When CuMoO3 (C2/c) is calculated with r2SCAN meta-GGA, the heat of formation is -1.60 eV per atom.

When Co5Al (Cmmm) is calculated with r²SCAN with spin-orbit coupling, self-consistent, the K (self-consistent r2SCAN+SOC) is 0.32 MJ/m³ and the self-consistent r2SCAN magnetic anisotropy energy per magnetic atom is 0.027 meV.

When ordered Hg0.2Cd0.8S (I-4) (light: lamp, lifetime: 1, gap: HSE06, bands: semilocal) is calculated with a photovoltaic cell's simulation (drift-diffusion, with HSE06's gap and AMSET on r²SCAN's bands), the light-to-electricity conversion efficiency under the lamp is 30.0 %, the open-circuit voltage (VOC) under the lamp is 0.87 V, the Jsc/Pin under the lamp is 438 mA/W and the fill factor under lamp illumination is 79 %.

When Cu2SiO3(SeO3) (P-1) is calculated with r²SCAN+rVV10, the heat of formation is -1.44 eV per atom.

We ran r2SCAN meta-GGA on YMoAlC (P2/c) and found that its calculated density is 5.66 g/cm3, its energy relative to the most stable decomposition products is 48 meV per atom, its E_coh is 5.66 eV per atom and its DOS at the Fermi level is 0.57 per eV per atom.

When AgCuF3 (P-1) is calculated with r²SCAN+U, the bulk modulus B0 is 79 GPa.

We ran r2SCAN meta-GGA on YbHgI2 (P-3m1) and found that its volume per atom is 40.9 A^3/atom.

We ran r2SCAN meta-GGA on TaMn2B4 (Immm) and found that its magnetization M is 0.66 μB per atom.

When SrMgFe4O8 (P2_1) is calculated with HSE06 hybrid DFT, the calculated Eg is 4.42 eV.

We ran r2SCAN meta-GGA on ordered Mg0.6Zn0.4O (C2/m) and found that its volume per atom is 9.5 A^3/atom.

When ScIr6Sn(331) surface (Fm-3m) is calculated with r2SCAN meta-GGA, the surface energy per unit area is 2.16 J m-2.

We ran r²SCAN+rVV10 on VAs(021) surface (P6_3/mmc) and found that its work function φ is 4.88 eV.

We ran HSE06 hybrid DFT on LiBi2OsO6 (R3) and found that its volume per atom is 12.9 A^3/atom.

When NaFe3Ni4Sb4 (P-43m) is calculated with r2SCAN meta-GGA, the volume per atom is 17.2 A^3/atom.

When BaSrYNbO6 (F-43m) is calculated with the RPA on formation and cohesion (on r²SCAN's orbitals), the cohesive energy E_coh from ACFDT-RPA is 6.27 eV per atom and the RPA formation energy is -3.34 eV per atom.

We ran HSE06+D3 on AlWO5 (P-1) and found that its heat of formation is -2.25 eV per atom.